SnCdNa₂Se₄ [C2/m, #12] ((010) biaxial strain, ε = -1.5%) was studied in PET-OMAD-S (machine-learned potential), where its energy relative to the unstrained cell equals 2.523 meV/atom and its mean in-plane stress, positive in tension equals -1.143 GPa.

Within GGA-PBEsol, Al₂AsSb [Pmn2₁, #31] (uniaxial strain ∥ [010]: -4.5%, transverse dimensions constant) is found to have an energy relative to the unstrained cell of 20.27 meV/atom and a uniaxial stress, positive in tension of -5.696 GPa.

Rb₂GeS₃ [C2/m, #12] ((001) biaxial strain, ε = +4.5%) was studied in PET-OMat-S (machine-learned potential), where its energy relative to the unstrained cell equals 9.633 meV/atom and its mean in-plane stress, positive in tension equals 0.940 GPa.

Within GGA-PBEsol, TiBaO₃ [Amm2, #38] (under uniaxial strain of -1.5% in the [001] direction) is found to have an energy relative to the unstrained cell of 1.871 meV/atom and a uniaxial stress, positive in tension of -2.935 GPa.